Simulation summary

Formula & Space group & Case & Functional & Remark & Result \\
\hline
AsFO & Cc & at a pressure of 2 GPa & HSE06+D3 & - & calculated E_g (direct) 5.478 eV \\
CaCuBi intermetallic & P6₃mc & - & PET-OMat-S (machine-learned potential) & - & formation energy per atom -0.5 eV atom⁻¹ \\
In2O3 & Cmc21 & -3% biaxial strain in the (001) plane & DFT (PBEsol) & doubtful & direction-averaged hole mass m_h (harmonic mean) 2.336 m₀ \\
MnFe intermetallic & C2/m & - & DFT (PBEsol) & - & atomic volume 10 Å³ per atom \\
CaIrGaSn intermetallic & Cmc2₁ & - & SevenNet-0 (machine-learned potential) & without LO-TO splitting & highest phonon wavenumber at q = 0 (without LO–TO splitting) 190 cm⁻¹ \\
LaCuGe (lanthanum copper germanide) & P6₃/mmc & - & DFT (r2SCAN) & - & atomic volume 22 Å³ per atom \\
monoclinic BiO₃Sr & - & shear strain of +2.25% between the [100] and [010] directions & MS1 & - & calculated band gap 0.6 eV \\
LaNb2Si2C & P4/mmm & - & DFT (r2SCAN) & - & atomic volume 18 Å³ per atom \\